Calculated properties

A free-standing 2D crystal of rhombohedral Hf2PSe2 (R-3m, No. 166) (2-layer) was studied in optB86b-vdW, where its electronic DOS in a window of about ±0.2 eV centered on the Fermi energy equals 0.315 states/eV per atom. Within r²SCAN, the (110) surface of TiFe2Rh (F-43m) (8.3 Å film) (remark: doubtful) is found to have an electronic DOS in a window of about ±0.2 eV centered on the Fermi energy of 0.685 states/eV per atom, a spin polarization around the Fermi energy of -25.33 % and a highest spin magnetic moment among all atomic sites of 3.120 μB. Within r²SCAN+rVV10, tetragonal YScSn (P4/nmm, No. 129) is found to have an electronic DOS in a window of about ±0.2 eV centered on the Fermi energy of 0.719 states/eV per atom. Within r²SCAN, the (010) surface plane of monoclinic Y3Sc7 (C2/m, No. 12) (9.4 Å thick film) is found to have an electronic DOS in a window of about ±0.2 eV centered on the Fermi energy of 2.426 states/eV per atom. Within PBEsol, the (11-20) surface of TaNbW4 (P-3m1) (6.8 Å film) is found to have an electronic DOS in a window of about ±0.2 eV centered on the Fermi energy of 0.910 states/eV per atom. Within PBEsol, the (101) surface of Ti4VGe3 (I4/mcm) (4.4 Å film) is found to have an electronic DOS in a window of about ±0.2 eV centered on the Fermi energy of 1.224 states/eV per atom. The (110) surface plane of monoclinic TiV5 (C2/m, No. 12) (14.5 Å thick film) was studied in PBEsol, where its electronic DOS in a window of about ±0.2 eV centered on the Fermi energy equals 1.495 states/eV per atom. HfAsP (P4/nmm) was studied in r²SCAN+SOC, where its electronic DOS in a window of about ±0.2 eV centered on the Fermi energy equals 0.328 states/eV per atom. monoclinic Ag5Cu3 (C2/m, No. 12) was studied in HSE06, where its electronic DOS in a window of about ±0.2 eV centered on the Fermi energy equals 0.227 states/eV per atom. Within HSEsol, the (010) surface plane of triclinic Ni2SeTe2 (P-1, No. 2) (10.6 Å thick film) is found to have an electronic DOS in a window of about ±0.2 eV centered on the Fermi energy of 0.448 states/eV per atom. The (010) surface of La3PSe2 (C2/m) (12.7 Å film) was studied in HSE06, where its electronic DOS in a window of about ±0.2 eV centered on the Fermi energy equals 0.411 states/eV per atom. The (100) surface plane of tetragonal Y2ScGe2 (P4/mbm, No. 127) (14.5 Å thick film) was studied in r²SCAN+SOC, where its electronic DOS in a window of about ±0.2 eV centered on the Fermi energy equals 0.726 states/eV per atom.